When In5Ba2Ge3 (No. 115) is calculated with r²SCAN, the average atomic basin volume of barium from Bader analysis is 28.9 Å3, the average atomic basin volume of indium from Bader analysis is 28.5 Å3 and the average atomic basin volume of germanium from Bader analysis is 26.0 Å3.

When ZnPdRuSc (No. 47) is calculated with r²SCAN, the average atomic basin volume of scandium from Bader analysis is 9.6 Å3, the average atomic basin volume of ruthenium from Bader analysis is 19.3 Å3, the average atomic basin volume of palladium from Bader analysis is 18.6 Å3 and the average atomic basin volume of zinc from Bader analysis is 12.6 Å3.